First-principles data

r2SCAN meta-GGA run on hexagonal Mg3Pd in P6_3/mmc, hexagonal finished: bulk modulus = 64 GPa
r2SCAN meta-GGA run on orthorhombic Li3MoO4 in Pmmn, orthorhombic (remark: without scattering by electrons or spins) finished: lattice thermal conductivity along a at 300 K by the Boltzmann equation in r2SCAN = 20.23 W/(m K), lattice thermal conductivity along b at 300 K by the Boltzmann equation in r2SCAN = 7.33 W/(m K), lattice thermal conductivity along c at 300 K by the Boltzmann equation in r2SCAN = 5.69 W/(m K), mean lattice thermal conductivity with one isotope of each element at 300 K by the Boltzmann equation in r2SCAN = 11.33 W/(m K), lattice thermal conductivity in its best direction at 300 K by the Boltzmann equation in r2SCAN = 20.23 W/(m K)
DD-RSH-CAM with spin-orbit coupling run on orthorhombic silver aluminum telluride in Ibam, orthorhombic finished: calculated excess of the least direct gap over the band gap by DD-RSH-CAM = 0.00 eV
r2SCAN meta-GGA run on CsLuCdTe3 in Cmcm finished: magnetic moment = 0.0 μB/atom